crystal  space group  case  theory  remark  result  experiment
InGaSe2  R3m  -  PET-OMat-S+D3(BJ) (machine-learned potential)  -  atomic volume 26.8 A^3/atom  -
tetragonal SnZnO₂  No. 99  -  r²SCAN+D3(BJ)  -  calculated E_g (direct) 2.050 eV  -
InAlAsSb  R3m  -  MACE-MPA-0 (machine-learned potential)  without LO-TO splitting  maximum zone-center phonon frequency (no LO-TO splitting) 330 cm^-1  -
trigonal GeBi₂Sb₂Te₇  No. 156  under biaxial strain of -2.4% in the (0001) plane  optB88-vdW  -  calculated E_g (direct) 0.505 eV  -
Zn2SeS  P3m1  -  LDA  -  electron band mass 0.12 mₑ  -
NaScZr2O6  Amm2  -  MACE-MPA-0 (machine-learned potential)  -  atomic volume 14.6 A^3/atom  -
hexagonal HgTe  No. 181  -  LDA  doubtful  density of states within about 0.2 eV of the Fermi energy 0.022 states/eV per atom  -
trigonal TaHf₂C₃  No. 164  -  LDA  -  E_form -0.94 eV per atom  -
monoclinic Ni₃PtSi₄  No. 6  -  GGA-PBE  -  atomic volume 13.0 A^3/atom  -
cubic SnTe  No. 221  -  HSE  -  calculated energy band gap 0.00 eV  SnTe (rock salt): band gap 0.18 eV (300 K, direct)
tetragonal TiZrBa₂O₆  No. 123  -  rigid-ion Morse (force field)  without LO-TO splitting  maximum zone-center phonon frequency (no LO-TO splitting) 855 cm^-1  -
1T-HfS₂  -  -  HSE  -  calculated energy band gap 1.74 eV  band gap 1.9 eV